Computed values

crystal & space group & method & electric field gradient V$_{zz}$ at Ba [×10²¹ V/m²] & quadrupole asymmetry parameter for barium & magnitude of the Ba quadrupole coupling constant [MHz] & position of the highest-frequency peak in the barium NQR spectrum [MHz] & electric field gradient V$_{zz}$ at Sn [×10²¹ V/m²] & quadrupole asymmetry parameter for tin \\
\hline
tetragonal Ba$_{2}$Zn$_{4}$Ga$_{3}$Sn & P$\bar{4}$m2 & r2SCAN & 3.79 & 0.41 & 21.6 & 11.1 & -15.5 & 0.00 \\